Simulation summary

Task: estimate the HSE06 hybrid DFT result for GdTmCu₂O₄ (#164) (remark: 4f levels left out).
Answer: calculated E_g (direct) 4.05 eV

Task: estimate the HSE06 hybrid DFT result for C7H14BiNO2S2 (P21).
Answer: calculated E_g (direct) 4.22 eV, calculated band gap with SOC 3.44 eV and calculated spin-orbit-corrected direct band-gap energy 3.49 eV

Task: estimate the HSE06 hybrid DFT result for Tl₃FeO₆ (#36).
Answer: calculated E_g (direct) 0.59 eV

Task: estimate the HSE06 hybrid DFT result for C₁₂H₁₇NO₃S (#2).
Answer: calculated E_g (direct) 4.94 eV and calculated band gap with SOC 4.93 eV